Formula; Symmetry; Theory; Remark; Result
pyrophanite (MnTiO3); R-3; r²SCAN+U, without spin-orbit coupling, at 300 K; -; "electron effective mass for density of states calculations 14.47 m_e; density of states effective mass of holes m_dh 16.27 m_e"
PrHf2F11; Ibam; G₀W₀@r²SCAN; 4f levels left out; calculated smallest vertical QP gap minus fundamental QP gap (G₀W₀ without e–h interaction) 0.08 eV
Mg4Cd11ZnTe16; I-42m; HSEsol; -; magnetic moment 0.00 μB per atom
Ho2O2Se; P-3m1; HSE06; 4f levels left out; calculated band gap E_g 3.14 eV
perovskite TbVO3; Pnma; HSE06; 4f levels left out; calculated band gap E_g 2.79 eV
CaNb15N16; Fmm2; r2SCAN; -; "shear elastic modulus 194 GPa; E-modulus 482 GPa"
AgPbBiTe3; Imm2; r²SCAN+rVV10; -; "ρ 8.16 g/cm³; E_hull (compound itself excluded from the hull) 46 meV/atom; cohesive energy 2.97 eV per atom; density of states at the Fermi level 0.06 per eV per atom"
Pd5AuIn3 (10-10); P6_3/mcm; RPBE; -; "ΔE_H (RPBE) -0.31 eV; *OH adsorption energy ΔE from RPBE 0.38 eV; difference in adsorption energy (H minus OH) calculated with the RPBE functional -0.68 eV"